Heusler Co2FeGe, Al substituting for Fe, 1 in every 8 substituted; r²SCAN (remark: doubtful); spin polarisation near the Fermi level: 41.77 %
(10-10)-oriented Fe surface (P6/mmm), 7.8 Å thick film; r²SCAN (remark: doubtful); spin polarisation near the Fermi level: -68.14 %
Cd11Eu (I41/amd); PBEsol; spin polarisation near the Fermi level: 59.30 %; largest spin moment on one atom: 6.934 μB
(100)-oriented RuMnCaSi2 surface (I-4m2), 6.0 Å thick film; BEEF-vdW (remark: doubtful); spin polarisation near the Fermi level: -23.25 %
AuMg7 (Fm-3m), Mn substituting for Mg (next to 12 Mg), 1 in every 56 substituted; BEEF-vdW; spin polarisation near the Fermi level: -0.56 %; largest spin moment on one atom: 3.416 μB
(001)-oriented CrNaF6 surface (Fm-3m), 12.2 Å thick film; r2SCAN+rVV10; spin polarisation near the Fermi level: 100 %; largest spin moment on one atom: 0.993 μB
Ni3In (P63/mmc); HSE06 (remark: doubtful: the average over energy may be far from the value at the Fermi level itself, and can even change the other way); spin polarisation near the Fermi level: -36.58 %
(100)-oriented Ni2CoW surface (I4/mmm), 5.2 Å thick film; HSE03; spin polarisation near the Fermi level: -12.69 %; largest spin moment on one atom: 1.989 μB
L12 Pt3Mn (Pm-3m), Si substituting for Pt, 1 in every 24 substituted; rMS-RPBEl; spin polarisation near the Fermi level: 32.05 %; net spin moment of the cell: 34.21 μB; largest spin moment on one atom: 3.947 μB
(110)-oriented ZnPt5Co4 surface (P4/mmm), 5.7 Å thick film; r2SCAN+rVV10 (remark: doubtful); spin polarisation near the Fermi level: -52.90 %
Fe4ZnMnO8 (F-43m); MS0; spin polarisation near the Fermi level: 36.56 %; largest spin moment on one atom: 4.508 μB
GaCoSc2 (Fm-3m), neutral Sc on the Ga site, 32-atom host supercell; r2SCAN+rVV10 (remark: not the ground state); spin polarisation near the Fermi level: -5.78 %; net spin moment of the cell: 6.443 μB; largest spin moment on one atom: 1.631 μB
AlFeMnV (F-43m), Sn substituting for Al, 1 in every 8 substituted; SCAN+rVV10 (remark: doubtful: the cells may be in different spin or electronic states, so their differences needn't come from the stated change); spin polarisation near the Fermi level: -94.29 %; largest spin moment on one atom: 1.435 μB
α-Sn (Fd-3m), Cr substituting for Sn, 1 in 32; LDA (remark: doubtful); spin polarisation near the Fermi level: 21.87 %; net spin moment of the cell: 2.901 μB
Al3Co4Ti (I4/mmm), neutral Co on the Al site (site 2 of 2), 32-atom host supercell; PBEsol (remark: doubtful: the cells may be in different spin or electronic states, so their differences needn't come from the stated change); spin polarisation near the Fermi level: -12.71 %; net spin moment of the cell: 3.044 μB
Al2NiO4 (I41/amd), Li substituting for Ni, 1 in every 4 substituted; r²SCAN; spin polarisation near the Fermi level: -99.70 %; net spin moment of the cell: 7 μB
(110)-oriented NiPd2Pt2Fe5 surface (P4mm), 5.6 Å thick film; PBEsol (remark: doubtful); spin polarisation near the Fermi level: -62.20 %
FeCa6N5 (P63/mcm); r2SCAN+rVV10; spin polarisation near the Fermi level: 99.61 %; largest spin moment on one atom: 2.286 μB
Sn3CoIr2Sc3 (P-62m), Nb substituting for Sc, 1 in every 9 substituted; HSE06; spin polarisation near the Fermi level: 46.18 %
MnBaPF (P4/nmm); r²SCAN (remark: doubtful: the average over energy may be far from the value at the Fermi level itself, and can even change the other way); spin polarisation near the Fermi level: -37.70 %
Cu2Rh (P-3m1), Fe substituting for Rh, 1 in every 9 substituted; r²SCAN (remark: doubtful); spin polarisation near the Fermi level: 4.28 %; net spin moment of the cell: 1.698 μB
Co2Te2ClBr (Pmm2), neutral Te on the Co site (next to 2 Br and 4 Te), 24-atom host supercell; HSE06; spin polarisation near the Fermi level: -19.13 %; largest spin moment on one atom: 0.856 μB
MgRuNi2C (P4/mmm), Fe substituting for Ru, 1 in 6; PBEsol; spin polarisation near the Fermi level: -2.99 %; net spin moment of the cell: 0.100 μB; largest spin moment on one atom: 0.451 μB
Cu2NiPt (I4/mmm), Co substituting for Ni, 1 in every 8 substituted; r2SCAN+rVV10 (remark: doubtful); spin polarisation near the Fermi level: -32.29 %; net spin moment of the cell: 5.514 μB
CrTa2S5Se (Cm), Bi substituting for Se, 1 in every 4 substituted; r²SCAN (remark: doubtful: the average over energy may be far from the value at the Fermi level itself, and can even change the other way); spin polarisation near the Fermi level: -69.22 %
Cr2NbMoN4 (P3m1), neutral N interstitial, 32-atom cell; r²SCAN (remark: doubtful); spin polarisation near the Fermi level: 11.02 %; largest spin moment on one atom: 2.407 μB
(111)-oriented AuCu3-type Pt3Tm surface, 4.7 Å thick film; PBEsol; spin polarisation near the Fermi level: -63.45 %; largest spin moment on one atom: 1.511 μB
Pd6VTa (P4/mmm), Hf substituting for Ta, 1 in every 4 substituted; r²SCAN (remark: doubtful: the average over energy may be far from the value at the Fermi level itself, and can even change the other way); spin polarisation near the Fermi level: 68.31 %
Pt3Ni (I4/mmm), (100) surface, 3.8 Å film; PBEsol; spin polarisation near the Fermi level: -13.43 %; largest spin moment on one atom: 0.864 μB
(110)-oriented Ni4CoFe5 surface (P4/mmm), 5.2 Å thick film; r2SCAN+rVV10 (remark: doubtful); spin polarisation near the Fermi level: -60.00 %
OsLi2Cl6 (R-3); r²SCAN; spin polarisation near the Fermi level: -99.37 %; largest spin moment on one atom: 1.310 μB
A15 AuV3 (Pm-3n), Pt substituting for Au, 1 in every 8 substituted; PBEsol (remark: doubtful: the smearing may have much effect on the result); spin polarisation near the Fermi level: 2.09 %; largest spin moment on one atom: 0.124 μB